First-principles data

When InGa2N3 (I-4m2) is calculated with PET-OMat-S (machine-learned potential), the cell volume per atom is 13.1 A^3/atom.